Simulation summary

crystal & symmetry & functional & result \\
\hline
cesium scandium indium bromide Cs2ScInBr6 & R-3, #148 & r2SCAN+rVV10 & electron density of states mass 5.1 m_e; effective density of conduction states at 300 K 2.9e+20 per cm³; distance to the next conduction band 0.01 eV; hole mass 0.79 m_e; hole density of states mass 1.5 m_e; effective density of valence states at 300 K 4.8e+19 per cm³ \\
ErHBr2 & R3m, #160 & r2SCAN+rVV10 & electron density of states mass 4.2 m_e; effective density of conduction states at 300 K 2.1e+20 per cm³; distance to the next conduction band 0.16 eV; hole mass 1.2 m_e; hole density of states mass 1.6 m_e; effective density of valence states at 300 K 5.3e+19 per cm³ \\
Na6O(PO4)Cl & F-43m, #216 & r2SCAN meta-GGA & electron density of states mass 0.47 m_e; effective density of conduction states at 300 K 8.1e+18 per cm³; distance to the next conduction band 2.94 eV; distance to the next valence band 0.00 eV \\
Sr2ZrF8 & C2/m & r2SCAN meta-GGA & electron density of states mass 18 m_e; effective density of conduction states at 300 K 1.9e+21 per cm³; distance to the next conduction band 0.14 eV; hole mass 19 m_e; hole density of states mass 22 m_e; effective density of valence states at 300 K 2.6e+21 per cm³ \\